PET-MAD-S 1.6 (machine-learned potential) gives GaAl2As3 (gallium aluminum arsenide) (I-4m2) (+2% strain applied along the [001] axis) a strain energy of 2.081 meV per atom and a uniaxial tensile stress (negative in compression) of 1.478 GPa.
EAM (force field) gives Cu3Co5 intermetallic (Pmm2) a G_Hill of 62.68 GPa, a modulus of elasticity (Hill average) of 165.3 GPa, a Poisson's ratio (Hill) of 0.318, a polycrystalline longitudinal sound velocity of 5.158 km s⁻¹, an isotropic aggregate VS of 2.663 km s⁻¹ and a ΘD (elastic) of 394.4 K.
PBE gives AuCu5I6 (gold copper iodide) (P3m1) (remark: doubtful: it includes the strain energy of another functional's geometry) an enthalpy of formation of -0.2 eV/atom.
PBE gives Ca2Hg2AsSb (P4mm) a lowest ω_opt(Γ) (< 0 if imaginary) of 27.16 1/cm.
PBEsol predicts that lead zirconate titanate 50/50 (Pmm2) has a lowest ω_opt(Γ) (< 0 if imaginary) of 16.09 1/cm.
AM05 predicts that ordered HfS1.75Se0.25 (R3m) has a me* of 0.29 m0.
PBE predicts that Fe6CoPt intermetallic (P4/mmm) has a calculated bandgap of 0.0 eV.
HSEsol gives GeC7 (P-43m) (-0.5% biaxial strain parallel to (001)) a calculated bandgap of 3.3 eV.
PET-OMat-S (machine-learned potential) gives TaNb2TiCo8 intermetallic (P3m1) (+1.5% strain applied along the [0001] axis) a volume per atom of 13 Å3/atom.
PBEsol gives a sheet of W2S3Se (-1% uniaxial strain in its plane, at right angles to a shortest lattice vector) (remark: doubtful) an EA of 3.5 eV.
GW (G₀W₀@PBE) gives BeZnS2 (beryllium zinc sulfide) (P3m1) (+1.5% biaxial strain parallel to (0001)) a calculated bandgap of 4.4 eV.
r2SCAN gives BaNiAlF7 (barium nickel aluminum fluoride) (C2/c) a max. atomic spin moment ms of 1.770 μ_B.